Calculated properties

Formula	System	Theory	Remark	Transition-state Si–Si bond length for the bond being broken [Å]	Magnitude of the TS imaginary frequency with the slab atoms held fixed [1/cm]	q_ads(TS), net Bader charge [e]	Zero-point energy correction to the forward activation energy [eV]
the reaction Si2H6* → 2 SiH3* on Si-terminated C54-TiSi2(111) precovered with 1.7 C6H6 per nm²	1.82 nm² cell	rev-vdW-DF2	the saddle is mainly another motion than the bond's breaking; further bonds break past the saddle	2.81	587	-0.62	-0.04
dissociation of adsorbed Si2H6 into 2 adsorbed SiH3 on Ru(10-15) at an O precoverage of 8.9 nm⁻²	A = 1.35 nm²	rev-vdW-DF2	the layer rearranges into a higher form than its reference, and a lower one may exist; the search may have missed a lower arrangement of the layer	2.46	170	0.53	-0.03